Computed values

formula & space group & theory & density [g/cm³] & energy above competing phases [meV/atom] & cohesive energy [eV/atom] \\
\hline
AgHg$_{2}$I$_{6}$Rb & P1 & r2SCAN+rVV10 & 5.72 & 12 & 2.01 \\